First-principles data

* wurtzite AlN (P63mc), B on Al's site next to Ga on Al's site, charge +1, spin 1/2, about C1 symmetry, nucleus: Al with 4 N at 1.86 to 1.88 Å, 1.88 Å from the atom with the most spin, the lower in isotropic coupling's size of 2 such: DD-PBE0 on HSE06 geometries (remark: the sign means little, as η is near 1) ²⁷Al quadrupolar coupling constant 3.40 MHz